Simulation summary

formula & case & functional & remark & q_IAO(Si) in the ground state [e] \\
\hline
Si3N4/Si(001) & Si atom (bonded to 1 H at 1.56 Å and 3 Si at 2.30 to 2.37 Å; bonded to the added H; 2.7 Å into the Si from the interface) at interstitial H (charge +1; 2.2 Å into the Si from the interface) in a stack & HSE06 hybrid DFT & one small model of the interface & 0.07 \\
Si4O5N2/Si(001) & Si atom (bonded to 1 O at 1.68 Å and 3 Si at 2.33 to 2.44 Å; bonded to the added O; 0.9 Å into the Si from the interface) at a Si dangling bond (backed by three Si, a model of the Pb1 centre) with added O (charge +1; 0.5 Å into the Si from the interface) in a stack & HSE06 hybrid DFT & one small model of the interface & 0.51 \\
SiO2 on (11-20)-oriented SiC (4H polytype) & Si atom (bonded to 3 O at 1.61 to 1.72 Å and 1 C at 1.79 Å; 3.0 Å from the defect's centre; 0.4 Å into the amorphous SiO2 from the interface) at Si on C's site (charge +2; 2.6 Å into the 4H-SiC from the interface) in a stack & HSE06 hybrid DFT & one small model of the interface; includes a wider rearrangement of the stack; atoms move off their sites & 1.61 \\